Calculated properties

crystal & symmetry & theory & resistivity at 300 K [μΩ cm] \\
\hline
zirconium carbide (Zr$_{6}$C$_{5}$) & C2/m & r2SCAN & 20.4 \\
CaScPd2 & P4/mmm & PBEsol & 8.8 \\
titanium tantalum carbide (Ti$_{5}$TaC$_{6}$) & C2/m & r2SCAN & 13.3 \\
As2 Ni2 Sm1 & I4/mmm & PBEsol & 28.1 \\
Sc6AsS3 & P21/m & r2SCAN & 147.6 \\
Ho$_{3}$P$_{2}$S & Immm & r2SCAN & 14.3 \\
Heusler Rh2CuSn & Fm-3m & r2SCAN & 4.8 \\
BaCu2As2 & I4/mmm & r2SCAN & 49.7 \\
Tm4GaS2 & Cmcm & r2SCAN & 89.8 \\
K$_{3}$In$_{4}$Bi$_{4}$ intermetallic & C2/m & r2SCAN & 172.2 \\
calcium gallium germanide (CaGaGe) & P6$_{3}$/mmc & r2SCAN & 107.7 \\
Sc2Ni3P4 & P-4m2 & r2SCAN & 29.9 \\
CuSbAs$_{2}$ & Pmn2$_{1}$ & r2SCAN & 37.5 \\
DyZrSn intermetallic & P4/nmm & r2SCAN & 55.3 \\
Zr3ZnN & Cmcm & r2SCAN & 57.3 \\
zirconium niobium carbide (Zr$_{5}$NbC$_{6}$) & C2/m & r2SCAN & 20.2 \\
BaMg$_{2}$Sn$_{2}$ intermetallic & P4/nmm & PBEsol & 49.1 \\
Ca$_{2}$Ni$_{2}$Rh intermetallic & Immm & PBEsol & 13.5 \\
scandium tin nitride (Sc$_{3}$SnN$_{2}$) & P6$_{3}$/mmc & PBEsol & 13.0 \\
CsCl-type ScIr & - & r2SCAN & 3.2 \\
zirconium nitride (Zr$_{5}$N$_{6}$) & C2/m & PBEsol & 32.9 \\
Ba$_{6}$Pd$_{2}$Ag intermetallic & P-31m & r2SCAN & 46.8 \\
erbium ruthenium silicide (Er$_{2}$Ru$_{3}$Si$_{5}$) & Ibam & PBEsol & 190.9 \\
hafnium nitride (Hf$_{5}$N$_{4}$) & P-3m1 & r2SCAN & 36.0 \\
Nd$_{4}$As$_{3}$Te & Cmmm & r2SCAN & 23.8 \\
HoPtIn intermetallic & P-62m & r2SCAN & 43.6 \\
KPd6Se2 & P4/mmm & r2SCAN & 76.6 \\
YCuIn$_{2}$ intermetallic & I4/mmm & r2SCAN & 16.0 \\
HoPtGa intermetallic & Pnma & r2SCAN & 33.1 \\